{"formula": "Y6P3TeSe2", "sg": "P-1, triclinic", "case": "S_Se defect, site fraction 1/6", "xc": "PBEsol", "ΔE_sub [eV]": -0.3}
{"formula": "VFe4AlSi2", "sg": "R-3m", "case": "Mo substituting for V, 1 in 4", "xc": "PBEsol", "ΔE_sub [eV]": 1.7}
{"formula": "VMo7", "sg": "R-3m", "case": "Nb substituting for V, 1 in 4", "xc": "PET-OMat-S (machine-learned potential)", "ΔE_sub [eV]": 0.1}
{"formula": "Sc6RuTe2", "sg": "P31m", "case": "I substituting for Te, 1 in 6", "xc": "PET-OMat-S (machine-learned potential)", "ΔE_sub [eV]": 1.4}
{"formula": "OII-HfO2", "case": "Re_Hf defect, site fraction 1/8", "xc": "PET-OMat-S (machine-learned potential)", "ΔE_sub [eV]": 8.6}
{"formula": "Cu2ZnSnS4", "sg": "I-4", "case": "Hf substituting for Zn, 1 in 5", "xc": "r²SCAN+SOC", "ΔE_sub [eV]": 0.0}
{"formula": "TiWPt2Si4", "sg": "P4/mmm, tetragonal", "case": "vanadium on the Ti site, site fraction 1/4", "xc": "r2SCAN", "ΔE_sub [eV]": 0.8}
{"formula": "Hf4GaC3", "sg": "P63/mmc, hexagonal", "case": "B_C defect (site 2 of 2), site fraction 1/18", "xc": "r2SCAN", "ΔE_sub [eV]": 1.4}
{"formula": "HfPd2In", "sg": "P4/mmm, tetragonal", "case": "Pb_In defect, ε_biaxial = +1.6%, strain plane (001) in the ordered-cell basis, doping level 1/8", "xc": "PET-MAD-S 1.6 (machine-learned potential)", "ΔE_sub [eV]": 0.6}
{"formula": "Hf6RhSn2", "sg": "P-62m", "case": "Sc substituting for Hf (13-fold site), 1 in 18", "xc": "r2SCAN", "ΔE_sub [eV]": -0.2}
{"formula": "IrBiS", "sg": "Pca21, orthorhombic", "case": "Pb_Bi defect, site fraction 1/8", "xc": "HSE06", "remark": "doubtful: it includes the strain energy of another functional's geometry", "ΔE_sub [eV]": 0.9}
{"formula": "Sc5Si3", "sg": "P63/mcm, hexagonal", "case": "Hf_Sc defect (8-fold site), site fraction 1/30", "xc": "r²SCAN+SOC", "remark": "doubtful: it includes the strain energy of another functional's geometry", "ΔE_sub [eV]": 0.3}